Calculated properties

* gaseous PtF5, name: platinum pentafluoride: binary-encounter-Bethe (BEB) theory on G0W0 levels//ωB97X-D3(BJ) (remark: not checked against measurements) total electron ionization (EI) cross-section maximum 10.9 Å², electron energy at the peak of the ionisation cross section 114 eV
* gaseous Ru(allyl)2(cod), name: bis(allyl)(1,5-cyclooctadiene)ruthenium: binary-encounter-Bethe (BEB) theory on G0W0 levels//ωB97X-D3(BJ) (remark: not checked against measurements) total electron ionization (EI) cross-section maximum 47.3 Å², electron energy at the peak of the ionisation cross section 70 eV
* gaseous Ir(acac)(C4H6), name: (acetylacetonato)(butadiene)iridium: binary-encounter-Bethe (BEB) theory on G0W0 levels//ωB97X-D3(BJ) (remark: not checked against measurements) total electron ionization (EI) cross-section maximum 35.3 Å², electron energy at the peak of the ionisation cross section 74 eV
* gaseous CHF3, name: trifluoromethane: binary-encounter-Bethe (BEB) theory on G0W0 levels//ωB97X-D3(BJ) (remark: this method missed its lab check) total electron ionization (EI) cross-section maximum 5.38 Å²
* gaseous TaClBr4, name: tetrabromochlorotantalum: binary-encounter-Bethe (BEB) theory on G0W0 levels//ωB97X-D3(BJ) (remark: not checked against measurements) total electron ionization (EI) cross-section maximum 24.9 Å², electron energy at the peak of the ionisation cross section 62 eV
* gaseous SnH3(NCO), name: trihydrido(isocyanato)tin: binary-encounter-Bethe (BEB) theory on G0W0 levels//ωB97X-D3(BJ) (remark: this method missed its lab check) total electron ionization (EI) cross-section maximum 9.54 Å²
* gaseous NbCl5(NMe3), name: pentachloro(trimethylamine)niobium: binary-encounter-Bethe (BEB) theory on Hartree-Fock orbitals with an ωB97M-V threshold (remark: not checked against measurements) total electron ionization (EI) cross-section maximum 28.4 Å², electron energy at the peak of the ionisation cross section 75 eV
* gaseous SiMe3(NEtMe), name: (ethylmethylamino)trimethylsilane: binary-encounter-Bethe (BEB) theory on G0W0 levels//ωB97X-D3(BJ) (remark: this method missed its lab check) total electron ionization (EI) cross-section maximum 24.7 Å²
* gaseous NEt, name: ethylnitrene: binary-encounter-Bethe (BEB) theory on G0W0 levels//ωB97X-D3(BJ) (remark: this method missed its lab check) total electron ionization (EI) cross-section maximum 7.50 Å²
* gaseous S2F2, name: disulfur difluoride: binary-encounter-Bethe (BEB) theory on G0W0 levels//ωB97X-D3(BJ) (remark: this method missed its lab check) total electron ionization (EI) cross-section maximum 8.58 Å²
* gaseous W(CO)4(NCMe), name: (acetonitrile)tetracarbonyltungsten: binary-encounter-Bethe (BEB) theory on Hartree-Fock orbitals with an ωB97M-V threshold (remark: not checked against measurements) total electron ionization (EI) cross-section maximum 20.9 Å², electron energy at the peak of the ionisation cross section 86 eV
* gaseous MnCp(CO)2(PF3), name: dicarbonyl(cyclopentadienyl)(trifluorophosphine)manganese: binary-encounter-Bethe (BEB) theory on Hartree-Fock orbitals with an ωB97M-V threshold (remark: not checked against measurements; its ionization threshold is unsure) total electron ionization (EI) cross-section maximum 23.3 Å², electron energy at the peak of the ionisation cross section 95 eV